Q: What does DFT-PBE give for AlRhCu$_{2}$ (space group P4/mmm)?
A: The density is 8.241 g/cm³, the mean nearest-neighbour distance is 2.556 Å, the cell parameter a is 3.614 Å, the length of lattice vector c is 3.964 Å and the mean distance between the rhodium site and the 12 closest atoms is 2.640 Å.